formula & space group & system & theory & remark & result \\
\hline
gallium phosphide & - & O at the P position paired with Zn at the Ga position (O_P–Zn_Ga), most favourable atomic arrangement for each defect charge & DD-r²SCAN & the pair may not be bound; not checked against measurements & (0/2-) thermodynamic transition level above the valence band edge 1.96 eV; dε(0/-2)/dP, referenced to the VBM -5 meV/GPa; rate of change with pressure of EC − ET for the (0/-2) level -13 meV/GPa \\
monoclinic zirconia & P2_1/c & Au at the Zr position (Au_Zr), spin-polarized, total moment 1 μB at charge state 0 and 0 μB at charge state -1 & HISS & one charge is never the lowest (negative U); this method missed its lab check & (0/1-) thermodynamic transition level above the valence band edge 1.67 eV; (0/1-) thermodynamic transition level below the conduction band edge 4.46 eV \\
S on Se's site beside a vacancy of Se across the layer in free-standing monolayer 2H-WSe2 & - & - & dielectric-dependent range-separated hybrid r²SCAN & such values missed their lab check & (0/1-) thermodynamic transition level above the valence band edge 1.97 eV; (0/1-) thermodynamic transition level below the conduction band edge 0.61 eV; ε(0/-1) vs. vacuum -3.80 eV \\
cubic calcium fluoride & - & Se at the F position (Se_F) & G₀W₀@r²SCAN + r²SCAN relaxation energies & an unsure finite-size correction; the carriers may be the host's own; a charge may not be stable; the host's gap may be too narrow; not converged with the cell's size; not checked against measurements & (5+/3+) thermodynamic transition level above the valence band edge 2.45 eV \\
rock-salt lead selenide & - & Ti interstitial defect (Ti_i) & hybrid DFT (HSE06) & a lower state may be missing; spin-orbit coupling matters here, and is left out; less sure for a partly filled d or f shell; this method missed its lab check & (3+/2+) thermodynamic transition level above the valence band edge 0.70 eV; (3+/2+) thermodynamic transition level below the conduction band edge 0.02 eV \\
cubic scandium oxide & Ia-3 & Au interstitial defect (Au_i) & r²SCAN with HSE06 band edges & a lower state may be missing; spin-orbit coupling matters here, and is left out; less sure for a partly filled d or f shell; the host's gap may be too narrow & (2+/1+) thermodynamic transition level above the valence band edge 1.62 eV; (2+/1+) thermodynamic transition level below the conduction band edge 4.07 eV; (1+/1-) thermodynamic transition level above the valence band edge 3.76 eV; (1+/1-) thermodynamic transition level below the conduction band edge 1.93 eV \\
ordered In0.125Al0.875N & Cm & Au interstitial defect (Au_i), ordered alloy & hybrid DFT (HSE06) & a lower state may be missing; spin-orbit coupling matters here, and is left out; less sure for a partly filled d or f shell; the host's gap may be too narrow; this method missed its lab check & (1+/1-) thermodynamic transition level above the valence band edge 4.10 eV; (1+/1-) thermodynamic transition level below the conduction band edge 0.44 eV \\
substitutional CO on the S site in freestanding single-layer 1T-HfS2 & - & - & r²SCAN+rVV10 & such values missed their lab check & (1-/2-) thermodynamic transition level above the valence band edge 1.36 eV; (1-/2-) thermodynamic transition level below the conduction band edge 0.27 eV; ε(-1/-2) vs. vacuum -5.35 eV \\
hafnon (hafnium silicate) & - & Na at the Si position (Na_Si) & r²SCAN with HSE06 band edges & the host's gap may be too narrow; the carriers probably lie mostly on the host's atoms & (0/2-) thermodynamic transition level above the valence band edge 2.44 eV; (0/2-) thermodynamic transition level below the conduction band edge 4.81 eV \\
α-alumina & - & Hf at the Al position paired with a missing O atom (Hf_Al–v_O), most favourable atomic arrangement for each defect charge & hybrid DFT (HSE06) & not checked against measurements & (1+/0) thermodynamic transition level above the valence band edge 5.47 eV; dε(+1/0)/dP, referenced to the VBM 7 meV/GPa; rate of change with pressure of EC − ET for the (+1/0) level 44 meV/GPa \\
monoclinic hafnium oxide & - & Ti at the Hf position paired with a Li interstitial defect (Ti_Hf–Li_i), spin-polarized, total moment 1 μB at charge state +2 and 0 μB at charge state +1 & HISS & the same atoms are lower as another defect; the host itself traps this carrier about as well; this method missed its lab check & (2+/1+) thermodynamic transition level above the valence band edge 0.74 eV; (2+/1+) thermodynamic transition level below the conduction band edge 5.84 eV \\
silicon & - & Zn at a substitutional site paired with a C interstitial defect (Zn_Si–C_i), spin-polarized, total moment 1 μB at charge state +1 and 0 μB at charge state 0 & HISS & it has rearranged away from the named sites; the same atoms are lower as another defect; this method missed its lab check & (1+/0) thermodynamic transition level above the valence band edge 0.55 eV; (1+/0) thermodynamic transition level below the conduction band edge 0.87 eV \\
cubic indium oxide & - & Sn at the In position paired with a missing In atom (Sn_In–v_In), 6-fold O-coordinated In site (mean distance 2.18 Å) and 6-fold O-coordinated In site (mean distance 2.19 Å), total magnetic moment 1 μB for q = -1 and 0 μB for q = -2, metastable configuration for q = -2 & DD-r²SCAN & one charge is never the lowest (negative U) & (1-/2-) thermodynamic transition level above the valence band edge 2.18 eV; (1-/2-) thermodynamic transition level below the conduction band edge 1.34 eV \\
interstitially incorporated Rh in amorphous GeS2 & - & energetically preferred site of each cell, arithmetic mean over cells & DFT (r2SCAN) & not checked against measurements; a learned potential made the glass; the guest binds to a flaw of the glass in some cells; an electronic state is unsure; charge or spin leaves the guest in some cells; inside a band & (3+/2+) thermodynamic transition level above the valence band edge -0.60 eV; (2+/1+) thermodynamic transition level above the valence band edge -0.51 eV \\
α-TeO2 & P41212 & Se on O's site & G₀W₀@r²SCAN + r²SCAN relaxation energies & the host's gap may be too narrow; not converged with the cell's size; not checked against measurements & (2+/0) thermodynamic transition level above the valence band edge 1.62 eV \\
zirconium silicate & I4_1/amd & Y at the Zr position paired with a missing O atom (Y_Zr–v_O), most favourable atomic arrangement for each defect charge & DD-r²SCAN & not checked against measurements & (1+/1-) thermodynamic transition level above the valence band edge 4.33 eV; dε(+1/-1)/dP, referenced to the VBM -11 meV/GPa; rate of change with pressure of EC − ET for the (+1/-1) level 37 meV/GPa \\
rhombohedral bismuth selenide & R-3m & C at the Se position (C_Se), substitutional on Wyckoff letter c (multiplicity 6), bismuth coordination number 3, mean neighbour distance 2.85 Å & DD-RSH-CAM & spin-orbit coupling matters here, and is left out; may be too deep; a charge may not be stable; this method missed its lab check & (1-/2-) thermodynamic transition level above the valence band edge 0.57 eV; (1-/2-) thermodynamic transition level below the conduction band edge 0.18 eV \\
beta-Ga2O3 & C2/m & S on O's site next to a vacancy of Ga, on the Ga site with 4 O neighbours at a mean 1.84 Å and the O site with 3 Ga neighbours at a mean 1.87 Å, net spin 1 μB at charge 0 and 0 μB at charge -1 & DD-r²SCAN & the same atoms are lower as another defect & (0/1-) thermodynamic transition level above the valence band edge 3.66 eV; (0/1-) thermodynamic transition level below the conduction band edge 1.88 eV \\
3C-silicon carbide & - & Sc at the Si position (Sc_Si), spin-polarized, total moment 0 μB at charge state +1 and 1 μB at charge state 0 & DFT (r2SCAN) & the spin is unsure; may be a broken-symmetry spin state; one charge would lose its carrier to a band; this method missed its lab check & (1+/0) thermodynamic transition level above the valence band edge -0.17 eV; (1+/0) thermodynamic transition level below the conduction band edge 1.89 eV \\
zinc oxide & - & Ru at the Zn position (Ru_Zn), spin magnetic moments of 4 and 5 μB in charge states +2 and +1, respectively, metastable in charge state +2 & HISS & this method missed its lab check & (2+/1+) thermodynamic transition level above the valence band edge 1.33 eV; (2+/1+) thermodynamic transition level below the conduction band edge 2.13 eV \\
c-boron arsenide & - & As-on-B antisite paired with a missing B atom (As_B–v_B), most favourable atomic arrangement for each defect charge & hybrid DFT (HSE06) & not checked against measurements & (0/1-) thermodynamic transition level above the valence band edge 0.75 eV; dε(0/-1)/dP, referenced to the VBM -3 meV/GPa; rate of change with pressure of EC − ET for the (0/-1) level -4 meV/GPa \\
low quartz (silica) & - & S at the O position paired with Sn at the Si position (S_O–Sn_Si), spin-polarized, total moment 0 μB at charge state 0 and 1 μB at charge state -1 & HISS & this method missed its lab check & (0/1-) thermodynamic transition level above the valence band edge 6.99 eV; (0/1-) thermodynamic transition level below the conduction band edge 1.99 eV \\
ordered Hf0.5Zr0.5O2 & Pc & Sr at the Hf position paired with a missing O atom (Sr_Hf–v_O), ordered alloy, ground-state structure in each charge state & hybrid DFT (HSE06) & not checked against measurements & (1-/2-) thermodynamic transition level above the valence band edge 4.80 eV; dε(-1/-2)/dP, referenced to the VBM 9 meV/GPa; rate of change with pressure of EC − ET for the (-1/-2) level 2 meV/GPa \\
rhombohedral lanthanum aluminate & - & Sr at the La position (Sr_La) & DD-RSH-CAM & r2SCAN misplaces the host's 4f levels; a lower state may be missing; the host's gap may be too wide; this method missed its lab check & (1+/1-) thermodynamic transition level above the valence band edge 1.11 eV; (1+/1-) thermodynamic transition level below the conduction band edge 5.30 eV \\